DFT results

crystal; symmetry; case; method; result
PrAgAl3; I4mm; +1.5% biaxial strain in the (100) plane, other dimensions held; GGA-PBEsol; "mean nearest-neighbour distance 2.682 Å; minimum distance from Pr to its nearest neighbors 3.195 Å; longest Pr–X distance (X = first-shell neighbor) 3.676 Å"
ZrNi3Ge2Si2; Pm; +5.4% shear strain between [010] and [100]; r²SCAN; "mean nearest-neighbour distance 2.347 Å; minimum distance from Ni to its nearest neighbors 2.222 Å"
GaCrF6; R-3; same cell size and shape as CrAlF6; GGA-PBEsol; mean nearest-neighbour distance 1.896 Å
orthorhombic ZnSiN2; Pna21; +1.8% shear strain between [100] and [010]; HSE; "mean nearest-neighbour distance 1.812 Å; minimum distance from N to its nearest neighbors 1.731 Å; longest N–X distance (X = first-shell neighbor) 1.753 Å"
Al3Ga2NP4; R3m; same cell size and shape as Ga2Al3NAs4; r²SCAN; "mean nearest-neighbour distance 2.284 Å; P-site bond length averaged over the 4 nearest neighbours 2.400 Å"
IrFe4Ti; F-43m; UUDD spin arrangement; GGA-PBEsol; mean nearest-neighbour distance 2.458 Å
Li2RbCsGeO4; P-1; same cell size and shape as CsRbLi2SiO4; r²SCAN; "mean nearest-neighbour distance 2.036 Å; Ge-site bond length averaged over the 4 nearest neighbours 1.770 Å"
SnSi5; C222; on the lattice of GeSi5; r²SCAN; "mean nearest-neighbour distance 2.339 Å; Sn-site bond length averaged over the 4 nearest neighbours 2.488 Å"